Computed values

transition-state theory on rev-vdW-DF2//r2SCAN+rVV10 predicts that MoCl5 adsorbed on a full inhibitor layer of isopropanol (bound by iPrOH → C3H7O* + ½ H2; 3.9 per nm²), less one molecule per cell, on bare (110) face of molybdenum (1.54 nm² cell, gas at 10 Pa) (remark: not checked against measurements; the inhibitors move aside, over an unknown barrier; with estimated vibrations) has a log10 of the equilibrium fractional coverage by the intact molecule, ignoring reactions (400 °C) of 0.0.